First-principles data

Calculations on Hf_Ga near the a-Al2O3/a-InGaZnO4 interface (z = 0.4 Å into a-InGaZnO4 (z = 0 at interface 2), bonding neighbors: 5 O) with DFT-HSE06 (remark: one site in one model; shallow levels aren't counted) yield a stable charge across the gap of amorphous InGaZnO4 of 1 e.